Computed values

L10 NiCu [P4/mmm]
functional: GGA-PBEsol
elastic shear modulus: 75 GPa
Young's modulus: 200 GPa
experimental value: Cu0.5Ni0.5 (alloy, Fm-3m): Young's modulus 200 GPa (film, homogeneous annealed foil, (111) texture, in-plane, microtensile test)

orthorhombic OsSb2O7 [Cmmm]
functional: r²SCAN+rVV10
crystal density: 6.76 g/cm³
E_compound − E_competing phases: 185 meV/atom
cohesion energy: 4.62 eV per atom
density of states at the Fermi energy: 0.10 per eV per atom

monoclinic Fe2Ti2O7 [Cm]
functional: r²SCAN+U
net magnetization: 0.00 Bohr magnetons per atom

V2O3 [C2/c]
functional: r²SCAN+U
remark: the magnetic order is undecided
largest atomic magnetic moment: 1.46 μ_B
μ_0M: 0.00 T
experimental value: ordered moment 1.2 μB (monoclinic, for V, neutron diffraction)